Computed values

r2SCAN gives cleavage along a (111) plane doped with Ti at Ir sites in Ir (Fm3̄m) (1 Ti per 4 primitive in-plane unit cells (planar density 3.91 × 10¹⁴ cm⁻²), electrically neutral cell, fracture plane between layers initially 2.22 Å apart) (remark: not checked against measurements) a relaxed work of separation (both faces together) of 5.31 J/m².